1. amorphous In-Ga-Zn oxide (In:Ga:Zn = 1:1:4), Zn atom (bonded to 4 O; 3.63 Å from the defect) at an O vacancy with one H 2.9 Å away (charge -1; as H on metal; the missing O was bonded to 4 Zn; the metals nearest to the vacant site are Zn at 1.1 Å, Zn at 1.6 Å, Zn at 2.2 Å, Zn at 3.2 Å and Zn at 3.3 Å): HSE06 on r2SCAN geometries (remark: such values missed their lab check; a learned potential made the glass; metals trap two of the electrons, and in HSE06 such forms are almost never as stable as charge +1; includes a lasting rearrangement of the glass) quadrupole coupling C_Q of ⁶⁷Zn -21.7 MHz
2. amorphous indium zinc oxide with an atomic In:Zn ratio of 2:1, Zn atom (bonded to 4 O at 1.90 to 2.09 Å) (the higher in coupling of 2 such), undefected host, quenched structure no. 7: LAK on r2SCAN geometries (remark: such values missed their lab check; a learned potential made the glass) quadrupole coupling C_Q of ⁶⁷Zn -21.2 MHz